First-principles data

At the rev-vdW-DF2 level, O3 adsorbed on Ir(111) precovered with 7.8 CO per nm² (1.03 nm² cell) (remark: the layer rearranges into a higher form than its reference, and a lower one may exist; an adsorbed state may be short-lived; it may split as it lands) shows a shortest bond from adsorbate O to surface Ir of 2.00 Å and a longest O-O bond length within the adsorbate of 1.44 Å.